Computed values

Task: estimate the LC-ωPBE-D3(BJ)/SMD//B3LYP-D4 result for the aqueous cleavage of the In-N bond of In(OH)2(H2O)-NHIn(OH)2(H2O) (a cluster model of InN) by H2O2 (keeping its O-O bond) (3 additional explicit H₂O, etchant at 1 mol L⁻¹, path starting with binding of the new group at the metal center) (remark: this method missed its lab check; the metal has fewer neighbors than in many solids, so may react far more easily than its film; the metal may hold too few waters; ωB97M-V's barriers on metals are below measured ones; forms with a further bridge, which can be much lower, were left out).
Answer: Gibbs energy barrier at 25 °C (largest rise from the reactants or any minimum reached first) 70.8 kJ/mol and log10 of the Eyring rate per bond in s⁻¹ (25 °C, 1 mol/L of etchant) 0.4